Computed values

Task: estimate the PBEsol result for substitutional tin on the thallium site in F6MoNaTl2 (space group Fm-3m, #225) (1 in every 8 substituted).
Answer: lattice constant a 8.607 Å and change in volume per atom 0.784 %

Task: estimate the r2SCAN result for ScTe3Y (space group P21/m, #11).
Answer: formation energy -1.55 eV/atom

Task: estimate the r2SCAN result for a neutral Te vacancy (site 1 of 6) in Sc2Te3 (space group P-1) (40-atom cell).
Answer: mean outward shift of the defect site's first shell of neighbours 0.175 Å and largest shift of a host atom 0.255 Å

Task: estimate the r2SCAN result for the Co3Rh (110) surface (space group P4/mmm, #123) (film thickness 3.6 Å) (remark: doubtful: it includes the strain energy of another functional's geometry).
Answer: surface energy 2.29 J/m2

Q: What does PBEsol give for a neutral vacancy on the ruthenium sublattice in Ga2PtRu (space group P4/mmm, #123) (32-atom simulation cell)?
A: The density of states within about 0.4 eV of the Fermi level is 0.292 states/eV per atom.

Task: estimate the HSE06 result for substitutional strontium on the cadmium site in sphalerite-type CdTe (1 in every 16 substituted) (remark: doubtful: it includes the strain energy of another functional's geometry).
Answer: substitution energy -1.71 eV

Task: estimate the PBEsol result for a neutral vacancy on the cesium sublattice in As2Cs2HgK2 (space group R-3m, #166) (vs. pure elements, 28 atoms/cell).
Answer: formation energy 1.54 eV

Q: What does r²SCAN+rVV10 give for the Cd3Mg2Se3Te2 (11-20) surface (space group R3m, #160) (film thickness 8.8 Å)?
A: The surface energy is 0.43 J/m2.

Task: estimate the HSE06 result for TaIr (space group Pmma).
Answer: density of states within about 0.4 eV of the Fermi level 0.606 states/eV per atom

Task: estimate the r2SCAN result for Co substituting for Ta in Zn3Ta2O8 (space group C2/c) (1 in 4).
Answer: substitution energy 8.92 eV

Task: estimate the HSE06 result for the (11-20) surface of ZrTa2WC4 (space group R3m) (4.7 Å film).
Answer: work function 4.00 eV

Q: What does PBEsol give for the AlAu4Y5 (101) surface (space group P4/mmm, #123) (film thickness 3.5 Å)?
A: The work function is 3.29 eV.